Computed values

With r2SCAN molecular dynamics, we obtain for the recoil ejection of F from the surface of initially adsorbate-free TiN(100) slab with F added at an areal density of 1.4 nm⁻² (6.416 eV F recoil perpendicular to and away from the surface, outermost site, 1 F–Ti surface bond, cell area 0.71 nm², 0 K, one run) (remark: the fragment may still share charge with the slab where its flight was stopped) an outward z-displacement of F at time 6.9 fs of 0.54 Å, an outward z-displacement of F at time 14.78 fs of 1.07 Å, an outward z-displacement of F at time 22.28 fs of 1.51 Å, an outward z-displacement of F at time 32.41 fs of 2.05 Å and an outward z-displacement of F at time 43.48 fs of 2.59 Å.
With r2SCAN molecular dynamics, we obtain for the recoil ejection of F from the surface of rearranged form of amorphous SiO2 with F (kick along the outward normal to the F atom, which has 1 F-Si bond to the surface and is outermost, 1.45 nm² cell at 0 K, one trajectory after a recoil of 8.741 eV) (remark: a learned potential made the glass) an outward z-displacement of F at time 5.93 fs of 0.54 Å, an outward z-displacement of F at time 12.92 fs of 1.06 Å, an outward z-displacement of F at time 21.68 fs of 1.58 Å, an outward z-displacement of F at time 32.79 fs of 2.07 Å, an outward z-displacement of F at time 46.16 fs of 2.55 Å and an outward z-displacement of F at time 61.28 fs of 3.02 Å.
Calculations on the recoil ejection of F from the surface of Si(100)(2×1) with Cl–Si–Si–Cl dimers after replacement of Cl by F to a coverage of 1.7 × 10¹⁴ atoms/cm² (single recoil event of 6.889 eV, F knocked outward at 0° to the surface normal, starting 0.44 Å below the highest atom, 1 F-Si bond to the substrate, 1.18 nm² supercell at 0 K) with r2SCAN molecular dynamics yield an outward z-displacement of F at time 6.74 fs of 0.53 Å, an outward z-displacement of F at time 14.89 fs of 1.06 Å, an outward z-displacement of F at time 25.29 fs of 1.59 Å, an outward z-displacement of F at time 36.22 fs of 2.02 Å, an outward z-displacement of F at time 52.19 fs of 2.53 Å and an outward z-displacement of F at time 70.47 fs of 3.04 Å.
With r2SCAN molecular dynamics, we obtain for the recoil ejection of F from the surface of Si₀.₅Ge₀.₅(100)(2×1) with one H at each end of every dimer, after taking up 0.8 × 10¹⁴ HF/cm² (single recoil event of 8.212 eV, F knocked outward at 0° to the surface normal, starting 0.76 Å below the highest atom, 1 F-Si bond to the substrate, 1.22 nm² supercell at 0 K) an outward z-displacement of F at time 64.56 fs of 3.52 Å and an outward z-displacement of F at time 81.06 fs of 4.04 Å.